Simulation summary

* cubic Hf6Ni16Ge7 [Fm-3m]: r2SCAN plasma frequency ωp 2.11 eV, Fermi velocity vF (rms) 2.08 ×10⁵ m/s, product of resistivity and mean free path 25.3 ×10⁻¹⁶ Ω m²
* TiVSnC [P-3m1]: r2SCAN plasma frequency ωp 3.99 eV, Fermi velocity vF (rms) 4.36 ×10⁵ m/s, product of resistivity and mean free path 14.2 ×10⁻¹⁶ Ω m², minimum unscreened plasma frequency 1.92 eV, plasma frequency along the direction where it is highest 4.69 eV, ρλ product along the best axis 10.4 ×10⁻¹⁶ Ω m²
* orthorhombic Hf3Rh4Si4 [Immm]: r2SCAN plasma frequency ωp 3.49 eV, Fermi velocity vF (rms) 3.94 ×10⁵ m/s, product of resistivity and mean free path 17.5 ×10⁻¹⁶ Ω m², minimum unscreened plasma frequency 2.47 eV, plasma frequency along the direction where it is highest 4.50 eV, ρλ product along the best axis 11.0 ×10⁻¹⁶ Ω m²
* Sc4Ru2In5 [P2/m]: r2SCAN plasma frequency ωp 3.94 eV, Fermi velocity vF (rms) 4.53 ×10⁵ m/s, product of resistivity and mean free path 15.6 ×10⁻¹⁶ Ω m², minimum unscreened plasma frequency 3.33 eV, plasma frequency along the direction where it is highest 4.73 eV, ρλ product along the best axis 11.7 ×10⁻¹⁶ Ω m²
* Cu6NiGeS8 [F-43m]: r2SCAN plasma frequency ωp 2.63 eV, Fermi velocity vF (rms) 2.58 ×10⁵ m/s, product of resistivity and mean free path 20.1 ×10⁻¹⁶ Ω m², spin polarisation of the current 25 %
* trigonal Ta10Al6B [P-31m]: r2SCAN plasma frequency ωp 2.79 eV, Fermi velocity vF (rms) 2.89 ×10⁵ m/s, product of resistivity and mean free path 20.9 ×10⁻¹⁶ Ω m², minimum unscreened plasma frequency 2.15 eV, plasma frequency along the direction where it is highest 3.76 eV, ρλ product along the best axis 12.7 ×10⁻¹⁶ Ω m²
* tetragonal Ru4Zn3 [I4/mmm]: r2SCAN plasma frequency ωp 3.78 eV, Fermi velocity vF (rms) 3.51 ×10⁵ m/s, product of resistivity and mean free path 14.4 ×10⁻¹⁶ Ω m², minimum unscreened plasma frequency 2.27 eV, plasma frequency along the direction where it is highest 4.35 eV, ρλ product along the best axis 11.0 ×10⁻¹⁶ Ω m²
* tetragonal Ca5Zn2Sn [I4/mcm]: r2SCAN plasma frequency ωp 2.81 eV, Fermi velocity vF (rms) 3.58 ×10⁵ m/s, product of resistivity and mean free path 23.7 ×10⁻¹⁶ Ω m², minimum unscreened plasma frequency 2.14 eV, plasma frequency along the direction where it is highest 3.09 eV, ρλ product along the best axis 19.8 ×10⁻¹⁶ Ω m²
* monoclinic Mg6Ga2Al [C2/m]: r2SCAN plasma frequency ωp 7.20 eV, Fermi velocity vF (rms) 10.5 ×10⁵ m/s, product of resistivity and mean free path 10.5 ×10⁻¹⁶ Ω m², minimum unscreened plasma frequency 6.93 eV, plasma frequency along the direction where it is highest 7.69 eV, ρλ product along the best axis 9.32 ×10⁻¹⁶ Ω m²
* orthorhombic CaYPtZn [Amm2]: r2SCAN plasma frequency ωp 3.52 eV, Fermi velocity vF (rms) 4.36 ×10⁵ m/s, product of resistivity and mean free path 18.6 ×10⁻¹⁶ Ω m², minimum unscreened plasma frequency 3.37 eV, plasma frequency along the direction where it is highest 3.62 eV, ρλ product along the best axis 17.7 ×10⁻¹⁶ Ω m²
* tetragonal Sr5MgGa2 [I4/mcm]: r2SCAN plasma frequency ωp 2.16 eV, Fermi velocity vF (rms) 2.84 ×10⁵ m/s, product of resistivity and mean free path 32.2 ×10⁻¹⁶ Ω m², minimum unscreened plasma frequency 1.81 eV, plasma frequency along the direction where it is highest 2.32 eV, ρλ product along the best axis 28.7 ×10⁻¹⁶ Ω m²
* rhombohedral Sr4CaAl9 [R-3m]: r2SCAN plasma frequency ωp 3.21 eV, Fermi velocity vF (rms) 4.82 ×10⁵ m/s, product of resistivity and mean free path 24.6 ×10⁻¹⁶ Ω m², minimum unscreened plasma frequency 1.64 eV, plasma frequency along the direction where it is highest 3.76 eV, ρλ product along the best axis 18.5 ×10⁻¹⁶ Ω m²
* monoclinic Sc3Te2Se [C2/m]: r2SCAN plasma frequency ωp 1.89 eV, Fermi velocity vF (rms) 2.81 ×10⁵ m/s, product of resistivity and mean free path 44.4 ×10⁻¹⁶ Ω m², minimum unscreened plasma frequency 1.40 eV, plasma frequency along the direction where it is highest 2.26 eV, ρλ product along the best axis 32.6 ×10⁻¹⁶ Ω m²
* monoclinic ScAu2Zn2 [P21/m]: r2SCAN plasma frequency ωp 4.45 eV, Fermi velocity vF (rms) 6.48 ×10⁵ m/s, product of resistivity and mean free path 17.4 ×10⁻¹⁶ Ω m², minimum unscreened plasma frequency 3.27 eV, plasma frequency along the direction where it is highest 5.14 eV, ρλ product along the best axis 14.4 ×10⁻¹⁶ Ω m²
* SrLaMg4Pt2 [Amm2]: r2SCAN plasma frequency ωp 3.09 eV, Fermi velocity vF (rms) 3.85 ×10⁵ m/s, product of resistivity and mean free path 22.0 ×10⁻¹⁶ Ω m², minimum unscreened plasma frequency 2.28 eV, plasma frequency along the direction where it is highest 3.77 eV, ρλ product along the best axis 15.2 ×10⁻¹⁶ Ω m²
* orthorhombic Rh6InGa5 [Cmmm]: r2SCAN plasma frequency ωp 4.83 eV, Fermi velocity vF (rms) 5.98 ×10⁵ m/s, product of resistivity and mean free path 15.0 ×10⁻¹⁶ Ω m², minimum unscreened plasma frequency 4.76 eV, plasma frequency along the direction where it is highest 4.89 eV, ρλ product along the best axis 14.5 ×10⁻¹⁶ Ω m²